Calculations on an Im-3m W (110)/P4<sub>2</sub>/nmc HfO<sub>2</sub> (100) Schottky contact, coincidence cell 2 with r2SCAN+rVV10 with HSE06 band edges (remark: this method failed a lab check: a barrier's change between two metals on one substrate) yield an n-type SBH of 2.08 eV and a p-type SBH of 4.23 eV.